At the rev-vdW-DF2 level, LiH3O2 (C2/m, monoclinic) (+0.75% biaxial strain in the (001) plane) (remark: doubtful) shows a hole mass (harmonic mean over directions) of 3.446 m_e.
According to SevenNet-l3i5 (machine-learned potential), PbNb6Se16 (Amm2, orthorhombic) has a volume of 27.1 Å³/atom.